crystal & space group & case & observed & theory & remark & result \\
\hline
BaLi$_{2}$ & P6$_{3}$/mmc, No. 194 & - & - & r2SCAN & - & formation energy per atom 0.0 eV atom⁻¹ \\
Nd$_{3}$Li$_{5}$C$_{2}$ & P4/mmm, No. 123 & compare: mixture & - & PBE & 4f levels left out & PBE band gap 0.00 eV \\
RbSbSe$_{2}$ & P$\bar{1}$, No. 2 & - & - & HSE06 & - & calculated direct band gap 2.28 eV \\
CaFeO$_{5}$As & C2/c, No. 15 & - & - & r2SCAN & - & volumetric mass density 4.30 g/cc; energy above the lowest-energy combination of other phases 10 meV per atom; cohesive energy of the solid 5.05 eV atom⁻¹ \\
Fe$_{2}$CaGe$_{2}$ & I4/mmm, No. 139 & - & - & r2SCAN & - & formation energy per atom -0.3 eV atom⁻¹ \\
Al$_{5}$CrO$_{12}$H$_{6}$ & Pm, No. 6 & - & - & r2SCAN+U & - & volumetric mass density 3.71 g/cc; energy above the lowest-energy combination of other phases 25 meV per atom \\
LiMnVO5 & P-6 & - & - & r2SCAN+U & - & volumetric mass density 3.17 g/cc \\
TaHfO$_{3}$N & P2$_{1}$, No. 4 & - & - & r2SCAN & - & magnetic moment per atom 0.0 μB/atom \\
Pd$_{2}$IBrCl$_{2}$ & Pc, No. 7 & - & - & r2SCAN+rVV10 & - & volumetric mass density 5.39 g/cc; cohesive energy of the solid 2.91 eV atom⁻¹ \\
WLi$_{2}$KO$_{3}$F$_{3}$ & Immm, No. 71 & - & - & r2SCAN+rVV10 & - & shear modulus μ 27.8 GPa; elastic modulus (E) 71.3 GPa \\
NaSbO3 & Fddd & - & - & HSE06 & - & formation energy per atom -1.6 eV atom⁻¹ \\
SiI2 & P-1 & - & - & r2SCAN+D4 & - & atomic volume 40 Å³ per atom \\
NiLa$_{2}$BaO$_{5}$ & I4/mcm, No. 140 & - & - & PBE & - & calculated direct band gap 0.81 eV \\
Li7Ge2AsO10 & C2/m & - & - & r2SCAN & - & formation energy per atom -2.0 eV atom⁻¹ \\
BaLa2Th2O8 & R-3m & - & - & r2SCAN & - & magnetic moment per atom 0.0 μB/atom \\
CdBaGeS$_{4}$ & I$\bar{4}$, No. 82 & - & CdBaGeS4 (orthorhombic, Fdd2): density = 3.96 g/cm³ (directly measured, not X-ray) & r2SCAN & - & volumetric mass density 3.98 g/cc; energy above the lowest-energy combination of other phases 31 meV per atom; cohesive energy of the solid 3.86 eV atom⁻¹ \\
Na4AuB3O6 & Im-3m & - & - & PBE & - & atomic volume 19 Å³ per atom \\
Be$_{2}$YNaF$_{8}$ & I$\bar{4}$, No. 82 & - & - & HSE06 & - & formation energy per atom -3.6 eV atom⁻¹ \\
dilithium disulfide & I4/mcm, No. 140 & - & - & r2SCANh & - & formation energy per atom -1.0 eV atom⁻¹ \\
K$_{2}$CoVO$_{5}$H & P2$_{1}$, No. 4 & - & - & r2SCAN+U & - & highest magnetic moment on any atom 2.47 μB; J$_{s}$ 0.00 T; magnetic energy difference ΔE = E$_{other}$ − E$_{FM}$ (lowest-energy other order) -19.4 meV per magnetic atom \\
Rb2HfS3 & P63/mcm & - & - & r2SCAN+rVV10 & - & mass of sulfur liberated in step 1 relative to initial sample mass 3.6 % \\
IrMgCsF$_{6}$ & Imma, No. 74 & - & - & r2SCAN & - & atomic volume 16 Å³ per atom \\
NiCu$_{4}$Si$_{2}$S$_{7}$ & P1, No. 1 & - & - & r2SCAN & - & highest magnetic moment on any atom 1.25 μB; J$_{s}$ 0.00 T; magnetic energy difference ΔE = E$_{other}$ − E$_{FM}$ (lowest-energy other order) -7 meV per magnetic atom \\
scheelite-type NaIO4 & I41/a & - & density = 4174 kg/m³, or 4.174 g/cm³ (tetragonal, 298 K) & PBE & - & volumetric mass density 3.91 g/cc; energy above the lowest-energy combination of other phases 127 meV per atom; cohesive energy of the solid 3.08 eV atom⁻¹ \\
LaLiO$_{2}$ & P2$_{1}$/c, No. 14 & - & - & HSE06 & - & calculated bandgap energy 5.2 eV \\
PtK$_{2}$At$_{6}$ & P2$_{1}$/c, No. 14 & - & - & r2SCAN+rVV10 & - & volumetric mass density 7.15 g/cc; energy above the lowest-energy combination of other phases -13 meV per atom \\
Cs3TbS3 & C2/m & - & - & r2SCAN & - & atomic volume 41 Å³ per atom \\
KSi2BO6 & P1 & - & - & HSE06 & - & calculated direct band gap 6.49 eV \\
InRh$_{2}$Ti$_{2}$ & P4/mbm, No. 127 & - & - & r2SCAN & - & magnetic moment per atom 0.0 μB/atom \\
MnCu2Be & Fm-3m & - & - & r2SCAN & - & highest magnetic moment on any atom 3.63 μB; J$_{s}$ 0.95 T; magnitude of the spin polarization at the Fermi level 29 %; magnetic energy difference ΔE = E$_{other}$ − E$_{FM}$ (lowest-energy other order) 67.1 meV per magnetic atom \\
AuCa & Cmcm, No. 63 & - & - & r2SCAN & - & formation energy per atom -0.8 eV atom⁻¹ \\
LaAl$_{2}$B$_{3}$O$_{9}$ & P321, No. 150 & - & - & r2SCAN & - & magnetic moment per atom 0.0 μB/atom \\